First-principles data

rhombohedral indium telluride InTe in R3m, no. 160, two-dimensional structure, 3 layers thick; PBE+D3(BJ); mean distance to the nearest neighbour: 2.815 Å; height between the outermost atoms: 22.96 Å; mean spacing of the layers: 8.688 Å
GeSiC in C2/m, (010) surface, 3.4 Å film; PBE; mean distance to the nearest neighbour: 1.841 Å; distance between the film's outermost nuclei: 3.362 Å; shortest distance between two atoms: 1.273 Å
half-Heusler MgPtSb in F-43m, (110) surface, 4.5 Å film; PBE; mean distance to the nearest neighbour: 2.598 Å; distance between the film's outermost nuclei: 2.396 Å; shortest distance between two atoms: 2.567 Å
W2GeSi3 in Amm2, (010) surface, 6.9 Å film; PBE; mean distance to the nearest neighbour: 2.544 Å; distance between the film's outermost nuclei: 5.192 Å; shortest distance between two atoms: 2.478 Å
rhombohedral lead titanium telluride PbTiTe3 in R3m, no. 160, two-dimensional structure, 2 layers thick; rev-vdW-DF2; mean distance to the nearest neighbour: 2.876 Å; height between the outermost atoms: 18.96 Å; mean spacing of the layers: 10.98 Å
monoclinic Ta-V compound TaV in P21/m, no. 11, (100) facet, d_slab = 5.5 Å; PBE; mean distance to the nearest neighbour: 2.567 Å; distance between the film's outermost nuclei: 4.241 Å; shortest distance between two atoms: 2.451 Å
rhombohedral gallium indium oxide GaInO3 in R-3, no. 148, (0001) facet, d_slab = 4.7 Å; PBEsol; mean distance to the nearest neighbour: 1.993 Å; distance between the film's outermost nuclei: 3.035 Å; shortest distance between two atoms: 1.991 Å
gamma-CuTi in P4/nmm, no. 129, (110) facet, d_slab = 8.8 Å; PBE; mean distance to the nearest neighbour: 2.562 Å; distance between the film's outermost nuclei: 6.579 Å; shortest distance between two atoms: 2.534 Å
tetragonal Ti-W-Ag-Cu compound TiWAgCu2 in I4mm, no. 107, (110) facet, d_slab = 7.7 Å; r2SCAN; mean distance to the nearest neighbour: 2.588 Å; distance between the film's outermost nuclei: 6.085 Å; shortest distance between two atoms: 2.520 Å
Bh CoPt in P-6m2, (11-20) surface, 6.7 Å film; PBEsol; mean distance to the nearest neighbour: 2.463 Å; distance between the film's outermost nuclei: 5.301 Å; shortest distance between two atoms: 2.365 Å
monoclinic Sn-In compound SnIn in C2/m, no. 12, (010) facet, d_slab = 11.8 Å; PBEsol; mean distance to the nearest neighbour: 3.168 Å; distance between the film's outermost nuclei: 9.768 Å; shortest distance between two atoms: 3.073 Å
chalcopyrite InCuS2 in I-42d, no. 122, (110) facet, d_slab = 7.9 Å; PBE; mean distance to the nearest neighbour: 2.316 Å; distance between the film's outermost nuclei: 6.319 Å; shortest distance between two atoms: 2.213 Å
trigonal cesium thallium iodide CsTlI2 in P-3m1, no. 164, (10-10) facet, d_slab = 9.0 Å; PBE; mean distance to the nearest neighbour: 3.498 Å; distance between the film's outermost nuclei: 6.840 Å; shortest distance between two atoms: 3.389 Å
Nowotny–Juza CdLiAs, (110) facet, d_slab = 11.2 Å; PBE; mean distance to the nearest neighbour: 2.705 Å; distance between the film's outermost nuclei: 9.318 Å; shortest distance between two atoms: 2.670 Å
orthorhombic titanium silicide TiSi in Cmmm, no. 65, (100) facet, d_slab = 9.1 Å; PBEsol; mean distance to the nearest neighbour: 2.620 Å; distance between the film's outermost nuclei: 7.324 Å; shortest distance between two atoms: 2.589 Å
orthorhombic Nb-Mo compound NbMo in Cmmm, no. 65, (010) facet, d_slab = 18.2 Å; PBEsol; mean distance to the nearest neighbour: 2.728 Å; distance between the film's outermost nuclei: 15.90 Å; shortest distance between two atoms: 2.658 Å
rock-salt ScSb in Fm-3m, (001) surface, 8.8 Å film; PBE; mean distance to the nearest neighbour: 2.887 Å; distance between the film's outermost nuclei: 6.103 Å; shortest distance between two atoms: 2.830 Å
MgTaNbO6 in P-421m, (100) surface, 4.7 Å film; PBEsol; mean distance to the nearest neighbour: 1.873 Å; distance between the film's outermost nuclei: 4.421 Å; shortest distance between two atoms: 1.791 Å
rock-salt TaC in Fm-3m, (001) surface, 17.9 Å film; PBE; mean distance to the nearest neighbour: 2.202 Å; distance between the film's outermost nuclei: 15.83 Å; shortest distance between two atoms: 2.100 Å
rock-salt NbC in Fm-3m, no. 225, (001) facet, d_slab = 4.4 Å; LDA; mean distance to the nearest neighbour: 2.114 Å; distance between the film's outermost nuclei: 2.215 Å; shortest distance between two atoms: 2.114 Å
ceria (CeO2) in Fm-3m, no. 225, (111) facet, d_slab = 9.3 Å; PBEsol; mean distance to the nearest neighbour: 2.313 Å; distance between the film's outermost nuclei: 7.701 Å; shortest distance between two atoms: 2.304 Å
trigonal MoHfCN in P3m1, no. 156, (11-20) facet, d_slab = 4.5 Å; PBEsol; mean distance to the nearest neighbour: 2.068 Å; distance between the film's outermost nuclei: 3.034 Å; shortest distance between two atoms: 2.011 Å
β-HgS in F-43m, (110) surface, 8.3 Å film; PBEsol; mean distance to the nearest neighbour: 2.480 Å; distance between the film's outermost nuclei: 6.614 Å; shortest distance between two atoms: 2.477 Å
orthorhombic Pt2GeSi in Pmn21, no. 31, (100) facet, d_slab = 3.6 Å; PBEsol; mean distance to the nearest neighbour: 2.433 Å; distance between the film's outermost nuclei: 2.978 Å; shortest distance between two atoms: 2.396 Å
MgHgO2 in P3m1, (11-20) surface, 8.4 Å film; PBEsol; mean distance to the nearest neighbour: 1.987 Å; distance between the film's outermost nuclei: 7.241 Å; shortest distance between two atoms: 1.881 Å
orthorhombic Ni-Fe compound NiFe in Pmmn, no. 59, (100) facet, d_slab = 5.0 Å; PBEsol; mean distance to the nearest neighbour: 2.381 Å; distance between the film's outermost nuclei: 3.658 Å; shortest distance between two atoms: 2.360 Å
tetragonal tantalum niobium nitride TaNbN in P4/nmm, no. 129, (100) facet, d_slab = 6.3 Å; PBE; mean distance to the nearest neighbour: 2.116 Å; distance between the film's outermost nuclei: 4.884 Å; shortest distance between two atoms: 2.023 Å
D022 Al3Ti, (100) facet, d_slab = 7.6 Å; PBEsol; mean distance to the nearest neighbour: 2.704 Å; distance between the film's outermost nuclei: 5.831 Å; shortest distance between two atoms: 2.687 Å
orthorhombic Nb-Pt compound NbPt2 in Immm, no. 71, (110) facet, d_slab = 9.1 Å; PBEsol; mean distance to the nearest neighbour: 2.664 Å; distance between the film's outermost nuclei: 6.980 Å; shortest distance between two atoms: 2.651 Å
hexagonal Fe2SeTe in P-6m2, no. 187, (11-20) facet, d_slab = 6.0 Å; PBE; mean distance to the nearest neighbour: 2.350 Å; distance between the film's outermost nuclei: 6.200 Å; shortest distance between two atoms: 2.219 Å
tetragonal LaC2 in I4/mmm, (110) surface, 16.5 Å film; PBEsol; mean distance to the nearest neighbour: 1.737 Å; distance between the film's outermost nuclei: 13.80 Å; shortest distance between two atoms: 1.290 Å
MgIn2Se4 in R-3m, sheet, 1 layer; PBE+D3(BJ); mean distance to the nearest neighbour: 2.583 Å; height between the outermost atoms: 10.20 Å; lattice constant a: 4.067 Å